Computed values

[r2SCAN] non-crystalline InGaZnO4, Ga atom (bonded to 4 O; 3.50 Å from the defect) at interstitial H (charge -1; as H on metal; nearest metals Zn at 1.6 Å, Zn at 1.8 Å, Ga at 2.6 Å, Zn at 2.7 Å and In at 3.2 Å) (remark: such values missed their lab check; a learned potential made the glass; usually not the lowest form at this charge; the sign means little, as η is near 1): quadrupole interaction constant C_Q of the ⁷¹Ga nucleus = -17.2 MHz, electric field gradient asymmetry parameter = 0.93